1. single gas-phase pair of neutral F and Ir atoms, pair energy minus the sum of the isolated-atom energies, lowest state found: scalar-relativistic r²SCAN (remark: not checked against measurements; lacks spin-orbit coupling, which matters here) energy relative to the separated atoms at R = 0.8 Å 175.6 eV, energy relative to the separated atoms at R = 0.9 Å 103.5 eV, energy relative to the separated atoms at R = 1 Å 60.68 eV, energy relative to the separated atoms at R = 1.1 Å 34.16 eV, energy relative to the separated atoms at R = 1.2 Å 17.71 eV, energy relative to the separated atoms at R = 1.3 Å 7.721 eV
2. S substituting for Si at the coincidence interface of tetragonal MoSi2(110) with N-terminated wurtzite AlN(000-1), one solute atom per 0.71 nm², with AlN strained -2.8% and -3.1% to fit a 4:9 surface-cell match at 0.1° rotation: r2SCAN (remark: not checked against measurements; an idealized interface, with no sites tried inside the AlN; the conductor would break within itself first; the fracture surfaces are metastable) surface segregation energy of a substitutional solute from bulk MoSi2 onto the MoSi2 fracture surface (< 0 when bound) -3.74 eV
3. InGaZnO4 (indium gallium zinc oxide) (P2/m, #10), F_O–Li_Zn center, Ga and Zn ordered in rows, charge +1, spin 1/2, on the O site with 3 In and 1 Zn at a mean 2.12 Å, about Cs symmetry, nucleus: O with 2 Ga at 1.97 Å and 1 Li at 2.13 Å, with the most spin: HSE06 ¹⁷O A-tensor eigenvalue of smallest magnitude 70.5 MHz, principal component of A(¹⁷O) with the second-largest magnitude 72.4 MHz, ¹⁷O A-tensor eigenvalue of largest magnitude -300 MHz, A_iso^core(¹⁷O) 106 MHz
4. electron-induced dipolar dissociation of gaseous WCl3Br into Br⁻ and WCl3⁺: B2GP-PLYP-D3(BJ)//ωB97X-D3(BJ) (remark: not checked against measurements; a ground state's spin is unsure) thermochemical threshold at 0 K 8.27 eV
5. alpha-quartz SiO2 (P3221), C on Si's site next to P on Si's site, charge 0, spin 1/2, about C1 symmetry, nucleus: O with 1 C at 1.37 Å and 1 Si at 1.63 Å, 1.37 Å from the atom with the most spin: DD-PBE0 on HSE06 geometries (remark: this charge is never the stable one) ¹⁷O isotropic hyperfine coupling constant -17.5 MHz, axial component of the ¹⁷O hyperfine tensor, (A∥ − A_iso)/2 -18.2 MHz, CQ(¹⁷O) -9.41 MHz, site spin magnetisation (Voronoi-cell integration) 0.092 electrons
6. NH3* + Cl* -> NH2* + HCl* step on the Si-terminated TaSi2(10-12) slab: rev-vdW-DF2 (remark: this method missed its lab check) barrier height from the separately adsorbed reactants 1.31 eV
7. tetragonal (P42/nmc) HfO2 with Sr on 3.12% of the cation sites and compensating vacancies on 1.56% of the O sites, clamped to the polar phase's (111) plane at +1% biaxial strain, in its own lowest orientation, one quasi-random Hf31SrO63 cell: r2SCAN (remark: the same calculation in r2SCAN+rVV10 missed its lab check; the tetragonal cell is distorted, and is tetragonal only on average) ΔE relative to the polar Pca2_1 film 36.2 meV per formula unit
8. orthorhombic Hf0.5Zr0.5O2 MIM structure (W(001) electrodes, O excess of 6.0 atoms/nm²), W atom (bonded to 2 O at 2.04 to 2.07 Å and 6 W at 2.64 to 3.12 Å; in the electrode's outer plane that the polarization points towards) in a stack: r²SCAN ΔSCF (remark: atoms' shifts narrowly missed their lab check; one small model of the interface; the stack has a lower, rebuilt form) binding energy of the tungsten 4f7/2 core level from the Fermi energy, calibrated using one experimental line 31.33 eV, XPS binding-energy shift of W 4f referenced to the average line in the electrode's interior 0.35 eV
9. splitting of surface-bound SiH2SiH2 into 2 surface-bound SiH2 fragments on silicon-terminated NiSi2(111): rev-vdW-DF2 (remark: this method missed its lab check) transition-state energy relative to the adsorbed reactant 1.05 eV
10. non-crystalline In–Ga–Zn oxide with [In]:[Ga]:[Zn] = 2:1:2, In atom (with a share of the trapped electrons; neighbours O at 2.10, 2.14 and 2.14 Å; nearest metal Zn at 2.54 Å; 4.03 Å from the defect) at interstitial H (charge -1; as a hydroxyl; nearest metals Zn at 2.4 Å, In at 2.5 Å, Zn at 2.7 Å, Zn at 2.7 Å and In at 2.9 Å): LAK ΔSCF on r²SCAN geometries (remark: not checked against measurements; a learned potential made the glass; metals trap two of the electrons, and in HSE06 such forms are almost never as stable as charge +1; includes a lasting rearrangement of the glass; without the cell's charged background, about 0.2 eV higher per unit of positive charge) In 3d core-level shift (CLS) from the mean In binding energy in the pristine film -0.58 eV
11. tetragonal (P42/nmc) Hf0.5Zr0.5O2 with La on 6.25% of the cation sites, Ga on 6.25% of the cation sites and compensating vacancies on 3.12% of the O sites, stress-free, one quasi-random Hf14Zr14La2Ga2O62 cell: r²SCAN+rVV10 (remark: not checked against measurements; the tetragonal cell is distorted, and is tetragonal only on average; the cell is held, and may deform if free) mean electronic dielectric constant 4.81
12. amorphous Ga2O3, O atom (bonded to 3 Ga; 2.70 Å from the defect) at an O vacancy (charge 0; the missing O was bonded to 3 Ga; nearest metals Ga at 1.3 Å, Ga at 1.8 Å, Ga at 1.9 Å, Ga at 3.2 Å and Ga at 3.4 Å): r2SCAN (remark: not checked against measurements; a learned potential made the glass; includes a lasting rearrangement of the glass; with the core hole its sign may differ) initial-state O 1s core-level binding energy shift relative to the O average in the defect-free film 0.36 eV, O 1s BE shift (initial state only, same atom, defective minus pristine) 0.02 eV
13. gas-phase electron–LaCl2I collision process yielding the LaCl2⁺ fragment ion, a neutral I atom and 2 free electrons: ωB97M-V//ωB97X-D3(BJ) (remark: not checked against measurements; includes a large, rough spin-orbit shift) thermochemical threshold at 0 K 9.72 eV
14. zinc blende GaAs (F-43m, #216), diffusion of interstitial titanium, path: the lowest for long-range travel, charge +2: r2SCAN (remark: this method missed its lab check) lowest principal component of the activation elastic dipole tensor, transition state minus the orientation average of the ground state (positive if the crystal expands) 2.9 eV, middle eigenvalue of ΔP = P_saddle − ⟨P_ground state⟩, with ⟨ ⟩ the average over orientations (positive for lattice expansion) 5.1 eV, largest eigenvalue of ΔPij = Pij(saddle) − ⟨Pij(ground state)⟩ averaged over orientations (positive for lattice expansion) 6.2 eV
15. wurtzite AlN (P63mc), Ru on Al's site: r²SCAN with HSE06 band edges (remark: a charge may not be stable) q_min (lowest stable charge state) -3 e
16. the gas-phase dissociative ionization e⁻ + Zr(MeCp)Me → ZrMe + MeCp⁺ + 2 e⁻: PBE0-D3(BJ)//ωB97X-D3(BJ) (remark: not checked against measurements; a ground state's spin is unsure) thermochemical threshold at 0 K 12.46 eV